Computed values

tetragonal Al2SbAs (P-4m2); r²SCAN+rVV10; maximum phonon frequency: 378 cm^-1; phonon band centre: 218 cm^-1; Debye characteristic temperature from the first moment of the phonon spectrum: 418 K; width of the widest forbidden frequency range between phonon bands: 108 cm^-1; vibrational zero-point energy: 40.5 meV/atom; heat capacity per unit mass at constant volume and 298 K: 0.356 kJ/(kg K)
monoclinic Sr2(CN2)Cl2 (C2/m); r2SCAN meta-GGA; maximum phonon frequency: 2113 cm^-1; highest long-wavelength LO phonon frequency ωLO: 2113 cm^-1; phonon band centre: 360 cm^-1; Debye characteristic temperature from the first moment of the phonon spectrum: 691 K; width of the widest forbidden frequency range between phonon bands: 732 cm^-1; vibrational zero-point energy: 67.0 meV/atom
monoclinic LiHSO4 (P21/c); r²SCAN+rVV10; maximum phonon frequency: 3067 cm^-1; highest long-wavelength LO phonon frequency ωLO: 3067 cm^-1; phonon band centre: 678 cm^-1; Debye characteristic temperature from the first moment of the phonon spectrum: 1300 K; width of the widest forbidden frequency range between phonon bands: 1598 cm^-1; vibrational zero-point energy: 126.0 meV/atom
cubic Ba2TaWO6 (Fm-3m); r²SCAN+U; maximum phonon frequency: 802 cm^-1; phonon band centre: 303 cm^-1; Debye characteristic temperature from the first moment of the phonon spectrum: 580 K; width of the widest forbidden frequency range between phonon bands: 111 cm^-1; vibrational zero-point energy: 56.3 meV/atom; heat capacity per unit mass at constant volume and 298 K: 0.276 kJ/(kg K)